First-principles data

Si2CN4 [Aea2], Ru_Si center by r²SCAN → Bader charge of the Ru atom in charge state +1 1.59 e, Bader charge of the Ru atom in charge state 0 1.44 e, Bader charge of the Ru atom in charge state -1 1.28 e